Simulation summary

At the HSE06 level, SnC₅Si₂ (I4̄, tetragonal) shows a calculated minimum direct band gap of 1.759 eV and a directionally averaged hole effective mass (harmonic mean) of 0.429 m_e.
According to OFR2, PbSnHf₄As₆ (I4̄2m, tetragonal) (+1.6% biaxial strain in the (100) plane) has a calculated band gap of 0.00 eV.
At the optB88-vdW level, AgLi₂AsS₄ (I4̄2m, tetragonal) (+1.5% biaxial strain in the (100) plane) shows a calculated minimum direct band gap of 1.732 eV.
At the r²SCAN level, VW (Pm-3m) shows a λep of 0.580 and a mean free path le of conduction electrons at 300 K of 8.543 nm.